{"formula": "gaseous WCp(NO)", "case": "name: (cyclopentadienyl)(nitrosyl)tungsten", "xc": "G0W0@ωB97X-D3(BJ)//ωB97X-D3(BJ)", "remark": "not checked against measurements; a ground state's spin is unsure; spin-contaminated", "electron binding energy of occupied level 1, numbered downward from the highest with degenerate levels taken together [eV]": 6.6, "electron binding energy of occupied level 2, numbered downward from the highest with degenerate levels taken together [eV]": 7.2, "electron binding energy of occupied level 3, numbered downward from the highest with degenerate levels taken together [eV]": 7.5, "electron binding energy of occupied level 4, numbered downward from the highest with degenerate levels taken together [eV]": 7.7, "electron binding energy of occupied level 5, numbered downward from the highest with degenerate levels taken together [eV]": 7.8, "electron binding energy of occupied level 6, numbered downward from the highest with degenerate levels taken together [eV]": 7.8}
{"formula": "gaseous Si(NMe2)(OMe)", "case": "name: (dimethylamido)(methoxo)silicon", "xc": "G0W0@ωB97X-D3(BJ)//ωB97X-D3(BJ)", "electron binding energy of occupied level 1, numbered downward from the highest with degenerate levels taken together [eV]": 8.8, "electron binding energy of occupied level 2, numbered downward from the highest with degenerate levels taken together [eV]": 9.1, "electron binding energy of occupied level 3, numbered downward from the highest with degenerate levels taken together [eV]": 11.4, "electron binding energy of occupied level 4, numbered downward from the highest with degenerate levels taken together [eV]": 11.9, "electron binding energy of occupied level 5, numbered downward from the highest with degenerate levels taken together [eV]": 13.3, "electron binding energy of occupied level 6, numbered downward from the highest with degenerate levels taken together [eV]": 14.0}
{"formula": "gaseous B(SiCl3)Cl2", "case": "name: dichloro(trichlorosilyl)borane", "xc": "G0W0@ωB97X-D3(BJ)//ωB97X-D3(BJ)", "electron binding energy of occupied level 1, numbered downward from the highest with degenerate levels taken together [eV]": 11.0, "electron binding energy of occupied level 2, numbered downward from the highest with degenerate levels taken together [eV]": 12.0, "electron binding energy of occupied level 3, numbered downward from the highest with degenerate levels taken together [eV]": 12.5, "electron binding energy of occupied level 4, numbered downward from the highest with degenerate levels taken together [eV]": 13.0, "electron binding energy of occupied level 5, numbered downward from the highest with degenerate levels taken together [eV]": 13.9, "electron binding energy of occupied level 6, numbered downward from the highest with degenerate levels taken together [eV]": 14.8}
{"formula": "gaseous Ru(PF3)5", "case": "name: pentakis(trifluorophosphine)ruthenium", "xc": "G0W0@ωB97X-D3(BJ)//ωB97X-D3(BJ)", "remark": "not checked against measurements", "electron binding energy of occupied level 1, numbered downward from the highest with degenerate levels taken together [eV]": 9.0, "electron binding energy of occupied level 2, numbered downward from the highest with degenerate levels taken together [eV]": 11.1, "electron binding energy of occupied level 3, numbered downward from the highest with degenerate levels taken together [eV]": 12.8, "electron binding energy of occupied level 4, numbered downward from the highest with degenerate levels taken together [eV]": 13.6, "electron binding energy of occupied level 5, numbered downward from the highest with degenerate levels taken together [eV]": 14.2, "electron binding energy of occupied level 6, numbered downward from the highest with degenerate levels taken together [eV]": 15.1}
{"formula": "gaseous MnCp(CO)2(NCMe)", "case": "name: (acetonitrile)dicarbonyl(cyclopentadienyl)manganese", "xc": "G0W0@ωB97X-D3(BJ)//ωB97X-D3(BJ)", "remark": "not checked against measurements", "electron binding energy of occupied level 1, numbered downward from the highest with degenerate levels taken together [eV]": 6.4, "electron binding energy of occupied level 2, numbered downward from the highest with degenerate levels taken together [eV]": 6.8, "electron binding energy of occupied level 3, numbered downward from the highest with degenerate levels taken together [eV]": 7.1, "electron binding energy of occupied level 4, numbered downward from the highest with degenerate levels taken together [eV]": 9.0, "electron binding energy of occupied level 5, numbered downward from the highest with degenerate levels taken together [eV]": 12.3, "electron binding energy of occupied level 6, numbered downward from the highest with degenerate levels taken together [eV]": 12.9}
{"formula": "gaseous Co(acac)2", "case": "name: bis(acetylacetonato)cobalt", "xc": "G0W0@ωB97X-D3(BJ)//ωB97X-D3(BJ)", "remark": "not checked against measurements", "electron binding energy of occupied level 1, numbered downward from the highest with degenerate levels taken together [eV]": 8.5, "electron binding energy of occupied level 2, numbered downward from the highest with degenerate levels taken together [eV]": 8.7, "electron binding energy of occupied level 3, numbered downward from the highest with degenerate levels taken together [eV]": 8.7, "electron binding energy of occupied level 4, numbered downward from the highest with degenerate levels taken together [eV]": 9.0, "electron binding energy of occupied level 5, numbered downward from the highest with degenerate levels taken together [eV]": 9.3, "electron binding energy of occupied level 6, numbered downward from the highest with degenerate levels taken together [eV]": 10.1}
{"formula": "gaseous Hf(EtCp)(NMe2)", "case": "name: (dimethylamido)(ethylcyclopentadienyl)hafnium", "xc": "G0W0@ωB97X-D3(BJ)//ωB97X-D3(BJ)", "remark": "not checked against measurements; spin-contaminated", "electron binding energy of occupied level 1, numbered downward from the highest with degenerate levels taken together [eV]": 5.8, "electron binding energy of occupied level 2, numbered downward from the highest with degenerate levels taken together [eV]": 8.0, "electron binding energy of occupied level 3, numbered downward from the highest with degenerate levels taken together [eV]": 8.8, "electron binding energy of occupied level 4, numbered downward from the highest with degenerate levels taken together [eV]": 9.1, "electron binding energy of occupied level 5, numbered downward from the highest with degenerate levels taken together [eV]": 10.8, "electron binding energy of occupied level 6, numbered downward from the highest with degenerate levels taken together [eV]": 12.3}
{"formula": "gaseous Cu(CO)3", "case": "name: tricarbonylcopper", "xc": "G0W0@ωB97X-D3(BJ)//ωB97X-D3(BJ)", "remark": "not checked against measurements", "electron binding energy of occupied level 1, numbered downward from the highest with degenerate levels taken together [eV]": 5.9, "electron binding energy of occupied level 2, numbered downward from the highest with degenerate levels taken together [eV]": 10.5, "electron binding energy of occupied level 3, numbered downward from the highest with degenerate levels taken together [eV]": 11.0, "electron binding energy of occupied level 4, numbered downward from the highest with degenerate levels taken together [eV]": 11.3, "electron binding energy of occupied level 5, numbered downward from the highest with degenerate levels taken together [eV]": 15.4, "electron binding energy of occupied level 6, numbered downward from the highest with degenerate levels taken together [eV]": 15.9}
{"formula": "gaseous InH(OMe)", "case": "name: hydrido(methoxo)indium", "xc": "G0W0@ωB97X-D3(BJ)//ωB97X-D3(BJ)", "remark": "not checked against measurements", "electron binding energy of occupied level 1, numbered downward from the highest with degenerate levels taken together [eV]": 8.0, "electron binding energy of occupied level 2, numbered downward from the highest with degenerate levels taken together [eV]": 9.9, "electron binding energy of occupied level 3, numbered downward from the highest with degenerate levels taken together [eV]": 10.6, "electron binding energy of occupied level 4, numbered downward from the highest with degenerate levels taken together [eV]": 11.9, "electron binding energy of occupied level 5, numbered downward from the highest with degenerate levels taken together [eV]": 12.7, "electron binding energy of occupied level 6, numbered downward from the highest with degenerate levels taken together [eV]": 14.5}
{"formula": "gaseous GeH3(SH)", "case": "name: (sulfanyl)germane", "xc": "G0W0@ωB97X-D3(BJ)//ωB97X-D3(BJ)", "electron binding energy of occupied level 1, numbered downward from the highest with degenerate levels taken together [eV]": 9.8, "electron binding energy of occupied level 2, numbered downward from the highest with degenerate levels taken together [eV]": 11.6, "electron binding energy of occupied level 3, numbered downward from the highest with degenerate levels taken together [eV]": 12.6, "electron binding energy of occupied level 4, numbered downward from the highest with degenerate levels taken together [eV]": 12.9, "electron binding energy of occupied level 5, numbered downward from the highest with degenerate levels taken together [eV]": 14.4, "electron binding energy of occupied level 6, numbered downward from the highest with degenerate levels taken together [eV]": 18.6}
{"formula": "gaseous LaF2", "case": "name: lanthanum difluoride", "xc": "G0W0@ωB97X-D3(BJ)//ωB97X-D3(BJ)", "remark": "not checked against measurements", "electron binding energy of occupied level 1, numbered downward from the highest with degenerate levels taken together [eV]": 5.9, "electron binding energy of occupied level 2, numbered downward from the highest with degenerate levels taken together [eV]": 13.3, "electron binding energy of occupied level 3, numbered downward from the highest with degenerate levels taken together [eV]": 13.6, "electron binding energy of occupied level 4, numbered downward from the highest with degenerate levels taken together [eV]": 14.0, "electron binding energy of occupied level 5, numbered downward from the highest with degenerate levels taken together [eV]": 25.9, "electron binding energy of occupied level 6, numbered downward from the highest with degenerate levels taken together [eV]": 26.4}
{"formula": "gaseous GaMe2(nPr)", "case": "name: dimethyl(propyl)gallium", "xc": "G0W0@ωB97X-D3(BJ)//ωB97X-D3(BJ)", "electron binding energy of occupied level 1, numbered downward from the highest with degenerate levels taken together [eV]": 9.3}
{"formula": "gaseous SiHFCl2", "case": "name: dichlorofluorosilane", "xc": "G0W0@ωB97X-D3(BJ)//ωB97X-D3(BJ)", "electron binding energy of occupied level 1, numbered downward from the highest with degenerate levels taken together [eV]": 12.6, "electron binding energy of occupied level 2, numbered downward from the highest with degenerate levels taken together [eV]": 12.8, "electron binding energy of occupied level 3, numbered downward from the highest with degenerate levels taken together [eV]": 13.3, "electron binding energy of occupied level 4, numbered downward from the highest with degenerate levels taken together [eV]": 14.5, "electron binding energy of occupied level 5, numbered downward from the highest with degenerate levels taken together [eV]": 16.9, "electron binding energy of occupied level 6, numbered downward from the highest with degenerate levels taken together [eV]": 16.9}